Calculated properties

vacancy-compensated La-doped Pca2₁ Hf0.5Zr0.5O2, La on 6.25% of cation sites and vacancies on 1.56% of O sites, cell and ions relaxed to zero stress, single Hf15Zr15La2O63 SQS cell; DFT (LDA) (remark: not checked against measurements); mean optical dielectric constant 5.29